Calculated properties

W3MoO12 in Pmm2
functional: DFT (PBEsol)
remark: doubtful
effective mass of electrons: 0.23 m0

Pd2Se3 in R-3m
functional: hybrid DFT (HSE06)
computed bandgap energy: 0.00 eV

PbBa3O4 in Amm2
functional: HSE06+BSE
R(589 nm): 17.86 %
refractive index n (λ = 589 nm): 2.464

CuMn4Te8 in F-43m
functional: mBEEF
computed bandgap energy: 0.00 eV